An O atom (bonded to 2 In and 2 Zn; 3.52 Å from the defect) at an O vacancy (charge 0; the missing O was bonded to 2 In and 1 Zn; nearest metals In at 1.5 Å, In at 1.9 Å, Zn at 2.1 Å, Zn at 3.6 Å and In at 3.6 Å) in amorphous In-Zn oxide (In:Zn = 2:1) was studied in r²SCAN (remark: not checked against measurements; a learned potential made the glass; includes a lasting rearrangement of the glass; with the core hole its sign may differ), where its initial-state O 1s core-level shift (CLS) from the mean O binding energy in the defect-free film equals -0.17 eV and its defect-induced initial-state shift in the O 1s binding energy of the same atom equals -0.10 eV. One Ne atom in amorphous InGaZnO4 (at one cell's bottleneck, in a ring of 2 Ga, 2 In, 1 Zn and 5 O atoms, centred 1.46 Å from the nearest atom of the undisturbed glass, closest contact Ne to O 2.22 Å) was studied in PBE0-D3(BJ) on r2SCAN+rVV10 geometries (remark: not checked against measurements; a learned potential made the glass; bonds of the glass change; the top is approximate, as no saddle converged), where its activation energy of permeability (peak of the lowest-barrier path across the glass, gas-phase reference) equals 2.59 eV and its diffusion barrier (highest point on the lowest-barrier path through the glass, relative to the lowest-energy site) equals 2.11 eV.